r2SCAN+rVV10 predicts that a top Cu atom (originally bonded to 4 Cl) carrying 2 Br (the surface has 2 Cl fewer) on (001)-oriented CuCl<sub>2</sub> surface (1.67 nm² supercell) (remark: a lower magnetic state may exist) has an atomic charge of Cu from Bader analysis of 0.93 e, a Σq_Bader over the ligands of -0.78 e, a displacement of the Cu atom away from the surface of 0.07 Å, a shortest Cu–surface bond length of 2.27 Å and a number of bonds still linking the Cu atom to the surface of 2.